* ScMgAu2Ga2 [P-3m1]: r²SCAN average Bader volume per Sc atom 11.1 Å^3, average Bader volume per Mg atom 6.3 Å^3, average Bader volume per Au atom 27.8 Å^3, average Bader volume per Ga atom 17.3 Å^3
* monoclinic platinum vanadium oxide PtV3O9 [C2/c]: r²SCAN mean atomic volume 15.1 Å³/atom